## Be2SiP2S in I-4m2
DFT-r2SCAN results
theoretical smallest direct band-gap energy E_g,dir: 1.90 eV

## Ga2SnTe4 in P4/n
r2SCAN+rVV10 results
theoretical energy band gap: 0.45 eV

## KCoO2 in R-3m, No. 166
r2SCAN+U results
shear modulus G: 93 GPa
Young modulus: 231 GPa

## TiAs2Se2 in R-3m, No. 166, spin-orbit: if heavy
r2SCAN with the coupling to phonons results
remark: relaxed again to a c axis 7% longer than its try's
linear specific heat coefficient γ_el (r2SCAN, incl. any SOC correction): 4.33 mJ/(mol K²)

## monoclinic Y2WO6
r2SCAN+rVV10 results
net magnetic moment μ: 0.00 Bohr magnetons per atom

## Mg11HgAs8 in C2
DFT-HSE06 results
theoretical energy band gap: 1.66 eV

## Ti5V2MnFe16Si8 in I4/mmm, No. 139
DFT-r2SCAN results
net magnetic moment μ: 0.16 Bohr magnetons per atom

## BaMgGe in P4/nmm, No. 129
Meep, on r2SCAN results
wire-grid extinction ratio (ER) at λ = 365 nm: 34.3 dB
transmittance of the wire-grid polariser at a wavelength of 365 nm: 66 %

## GaAl2C in P3m1, No. 156
DFT-r2SCAN results
formation energy with respect to competing phases: 70 meV atom⁻¹
DOS(E_F): 0.14 per eV per atom

## HfIr2B2 in Cc, No. 9
DFT-r2SCAN results
volume per atom: 12.0 Å³ per atom

## Ti4C3S in P6_3/mmc, No. 194
DFT-r2SCAN results
line resistivity at 8 nm linewidth and 300 K (square cross-section, r2SCAN with any spin-orbit coupling correction): 67.3 micro-ohm cm
τ_Drude (300 K, r2SCAN, SOC-corrected where applicable): 38.3 fs
phonon-limited resistivity at 77 K from the Ziman formula (r2SCAN, including any spin-orbit correction): 1.43 micro-ohm cm
plasma frequency ω_p (r²SCAN, with any spin-orbit correction): 2.06 eV
phonon-limited TCR at 300 K (r2SCAN, including any SOC correction): 0.487 % per K
resistivity anisotropy ρ_max/ρ_min (r2SCAN, with any spin-orbit correction): 1.10

## CaOs3PdSb12 in R-3
DFT-r2SCAN results
net magnetic moment μ: 0.00 Bohr magnetons per atom

## Bi4MgS7 in P-3m1, No. 164
r2SCAN+rVV10 results
shear modulus G: 22 GPa
Young modulus: 56 GPa

## Ti2Ta in I4/mmm, (110) surface
DFT (LDA) results
γ_surf: 2.22 J/m²

## CaHfO3 in R3c, No. 161
DFT-r2SCAN results
heat of formation: -3.64 eV/atom
measured: CaHfO3 (Pnma): formation enthalpy = -433 kcal/mol (298 K)

## NaNi2O4 in P2/m
r2SCAN+U results
calculated density: 4.46 g/cm3
formation energy with respect to competing phases: 17 meV atom⁻¹